Q: What does r²SCAN give for SrPd$_5$ (#191) (geometry optimized at the r²SCAN level)?
A: The mean Fermi velocity is 4.55 ×10⁵ m/s.

Task: estimate the PBEsol on HSE06 geometries result for the oxygen–oxygen complex (O$_{i}$–O$_{i}$) in low quartz (silica) (charge -1, spin 1/2, about C1 symmetry, nucleus: Si with 4 O at 1.61 to 1.62 Å, 2.92 Å from the atom with the most spin).
Answer: net spin on the atom (in its Voronoi cell) 0.001 electrons

Task: estimate the DD-r2SCAN result for a substitutional nickel impurity at the gallium site (NiGa) in gallium arsenide (GaAs) (total magnetic moment 2 μB for q = -1 and 1 μB for q = -2).
Answer: mass-weighted displacement ΔQ between the charge states (-1/-2) 2.30 amu^½ Å and largest displacement of an atom between the charge states (-1/-2) 0.12 Å

Q: What does harmonic transition-state theory on RPBE//rev-vdW-DF2 give for SiCl$_3$F* dissociation into SiCl$_3$* and F* on the Si-terminated C49-TiSi$_2$(021) surface (a < c < b) (remark: DFT didn't follow the whole path)?
A: The log10 of the backward rate constant in s⁻¹ (300 °C, per site at unit coverages) is 3.7 and the log10 of the reaction probability per collision from the gas (300 °C) is -13.6.

Q: What does LDA give for (Mg, Ta) co-doped layered hexagonal AlN with 25% Mg and 12.5% Ta on the cation sites, layers held flat (wz (0001) in-plane lattice, ε$_∥$ = -1%, 1 SQS, Al$_{30}$Mg$_{12}$Ta$_6$N$_{48}$) (remark: not checked against measurements)?
A: The energy relative to the wurtzite film is 260.9 meV per formula unit.

Q: What does scalar-relativistic Hartree-Fock give for an isolated pair of neutral Co and Bi atoms (lowest electronic state found, relative to the separate atoms) (remark: not checked against measurements)?
A: The interaction energy (0.8 Å apart) is 501.4 eV and the interaction energy (0.9 Å apart) is 314.3 eV.

Q: What does HSE06 give for fluorine substituting for oxygen in amorphous gallium zinc oxide with Ga:Zn = 1:1 (original O-site coordination: 1 Ga + 3 Zn at 1.83, 1.97, 2.07 and 2.31 Å, respectively) (remark: a learned potential made the glass; not checked against measurements; one site in one model)?
A: The transition level below conduction band (+1/-1) is -0.34 eV.

Task: estimate the r2SCAN+rVV10 on rescaled rev-vdW-DF2 geometries result for Pt substituting for one Al atom at a depth of 2.1 Å in Al/Co-terminated CoAl(110) (remark: the same calculation in rev-vdW-DF2 missed its lab check on pure metals; the slab may have a lower magnetic state; reference state: run without spin, though it may be magnetic).
Answer: segregation energy (from the like site 4.1 Å deep, negative if this site is favored) -0.22 eV